DFT-r2SCAN predicts that C2MnSc (Amm2) has a ρ of 4.65 g/cm3, a decomposition energy (negative if stable) of 75 meV per atom, a cohesive energy of 5.94 eV atom⁻¹ and an electronic density of states at the Fermi level N(EF) of 0.21 per eV per atom.